DFT-r2SCAN gives TlTa2S4 (P21/m) a formation energy of -1.06 eV per atom.
DFT-r2SCAN gives SnZnP<sub>2</sub> (Cm) a formation energy of -0.25 eV per atom. Experimentally, SnZnP2 (I-42d) has a formation enthalpy of -86.6 kJ/mol, or -0.224 eV/atom.
DFT-HSE06 predicts that Zr<sub>2</sub>CuN<sub>3</sub> (R-3m) has a formation energy of -1.29 eV per atom.
DFT-r2SCAN gives Ag4Cd2Al3 (R3m) a formation energy of -0.02 eV per atom.
DFT-r2SCAN gives Pb<sub>3</sub>PtNi (P-3m1) (spin polarization neglected) a formation energy of -0.07 eV per atom.
DFT-r2SCAN gives Ce<sub>3</sub>SiN<sub>4</sub> (I4/mcm) a formation energy of -1.49 eV per atom.
DFT-r2SCAN gives Zr<sub>3</sub>Ge<sub>2</sub>AsSeS<sub>2</sub> (P-4m2) a formation energy of -1.27 eV per atom.
DFT-r2SCAN predicts that LiNiCuZnSb2 (I212121) has a formation energy of -0.27 eV per atom.
r2SCAN+rVV10 gives ReBiO<sub>5</sub> (P-1) a formation energy of -1.63 eV per atom.
r2SCAN+rVV10 gives AgP<sub>3</sub>O<sub>8</sub> (P-1) a formation energy of -1.97 eV per atom.
DFT-HSE06 gives ZnO (P3m1) a formation energy of -1.51 eV per atom. Measurements on ZnO (hexagonal, P63mc) find a formation enthalpy of -350.5 kJ/mol, or -1.816 eV/atom (298 K).
r2SCAN+U+rVV10 gives MoWYO<sub>6</sub> (Pna2<sub>1</sub>) a formation energy of -2.73 eV per atom.
DFT-PBEsol predicts that Mo<sub>2</sub>Ti<sub>3</sub>B<sub>4</sub>C<sub>4</sub> (R-3m) has a formation energy of -0.54 eV per atom.
DFT-r2SCAN predicts that GaPd<sub>2</sub>NiSi<sub>2</sub> (Pnma) has a formation energy of -0.50 eV per atom.
DFT-r2SCAN gives MoWSe<sub>4</sub> (Cmc2<sub>1</sub>) a formation energy of -0.67 eV per atom.
r2SCAN+rVV10 gives SrMgZn3Se5 (P213) a formation energy of -1.17 eV per atom.
r2SCAN+U gives BiSrRbF<sub>6</sub> (Cm) a formation energy of -3.25 eV per atom.
DFT-r2SCAN predicts that RhAcSi<sub>3</sub> (Cmcm) has a formation energy of -0.76 eV per atom.
DFT-HSE06 gives AlInCs<sub>2</sub>O<sub>4</sub> (C222<sub>1</sub>) a formation energy of -2.01 eV per atom.
DFT-r2SCAN predicts that Be<sub>2</sub>Si<sub>2</sub>SbAs<sub>3</sub> (Pc) has a formation energy of -0.18 eV per atom.
r2SCAN+rVV10 gives Bi<sub>10</sub>Pb<sub>13</sub>Te<sub>15</sub> (Cm) a formation energy of -0.34 eV per atom.
DFT-r2SCAN predicts that RhScB<sub>2</sub> (Pnma) has a formation energy of -0.84 eV per atom.
r2SCAN+rVV10 predicts that SbAs (P2<sub>1</sub>3) has a formation energy of 0.04 eV per atom.
r2SCAN+rVV10 predicts that Bi<sub>4</sub>SbS<sub>7</sub> (Cm) has a formation energy of -0.34 eV per atom.
DFT-r2SCAN predicts that Zn<sub>4</sub>VZr (P4/mmm) has a formation energy of -0.14 eV per atom.
DFT-HSE06 gives Sn<sub>2</sub>ZrO<sub>6</sub> (Cmmm) a formation energy of -2.30 eV per atom.
DFT-r2SCAN predicts that Co<sub>2</sub>FeHf (P4/mmm) has a formation energy of -0.23 eV per atom.
DFT-PBEsol predicts that YNi2Cu3 (Imm2) has a formation energy of -0.24 eV per atom.
r2SCAN+rVV10 predicts that Cs3Na2SnP3 (Cmce) has a formation energy of -0.57 eV per atom.
r2SCANh gives Ta<sub>7</sub>Li<sub>4</sub>PoO<sub>22</sub> (P1) a formation energy of -2.74 eV per atom.
DFT-r2SCAN gives BaCu6Si2 (Cmcm) a formation energy of -0.13 eV per atom.
DFT-r2SCAN gives Ba4GeO3 (Cmcm) a formation energy of -2.22 eV per atom.